First-principles data

| crystal | system | method | remark | result |
|---|---|---|---|---|
| clean (0001) facet of Ru | reaction RuO4 → RuO3* + O*, cell footprint 1.01 nm² | RPBE//r2SCAN+rVV10 | not checked against measurements; other bonds change too; the path was followed in a higher electronic state | ΔE, separated reactants → adsorbed products, annealed surface -2.85 eV |
| the reaction Rh(PF3)* → Rh* + PF3* on Rh(111) precovered with 3.0 PF3 per nm² | 1.01 nm² cell | rev-vdW-DF2 | this method puts whole depositions too far uphill | ΔE of reaction with adsorbates at infinite separation -0.11 eV |
| amorphous Al2O3 with 7.2 OH/nm² | reaction nPrCOOH → C4H7O2* + H* (nPrCOOH = butanoic acid), cell footprint 1.11 nm² | rev-vdW-DF2//r2SCAN+rVV10 | not checked against measurements; one patch of a glass that a learned potential made; other bonds change too; the slab has a lower form | E(adsorbed products) − E(separated reactants) -1.50 eV |
| decomposition of surface-bound CH2C(CH2)OH to surface-bound CH2C(CH)OH and hydrogen adatom on Ir(111) | - | optB88-vdW//rev-vdW-DF2 | not checked against measurements | ΔE of reaction with adsorbates at infinite separation 0.05 eV |
| MoO2Br2* + B* -> MoO2Br* + BBr* on Mo (321) | - | rev-vdW-DF2 | this method puts whole depositions too far uphill | ΔE of reaction with adsorbates at infinite separation 0.39 eV |
| elementary step Mo(NH2)Br3* → Mo(HBr)(NH)Br2* on β-Mo2N(001) with Mo/N termination | - | RPBE//rev-vdW-DF2 | this method puts whole depositions too far uphill | ΔE of reaction with adsorbates at infinite separation 2.27 eV |
| Si(111) surface with each topmost Si atom bonded to one H atom | etch step (*Si)GeHCl2 → *SiH + GeCl2(g) (GeCl2 leaving), computational cell spanning 1.15 nm² in the surface plane | HSE06-D3(BJ)//r2SCAN+rVV10 with a ωB97M-V cluster correction | not checked against measurements | reaction energy (to the adsorbed products, before desorption) 0.50 eV |
| amorphous SiO2 with 4.1 OH/nm² | reaction C4H7O2* + H* → C3H8 + CO2* at a full inhibitor layer of butanoic acid (bound by nPrCOOH + OH* → C4H7O2* + H2O; 3.4 per nm²), cell footprint 1.45 nm² | optB88-vdW//r2SCAN+rVV10 | r2SCAN+rVV10 missed its lab check on layers' densities and losses; one patch of a glass that a learned potential made; the gaseous product is hardly bound there; the slab has a lower form | reaction energy to the adsorbed products 2.52 eV |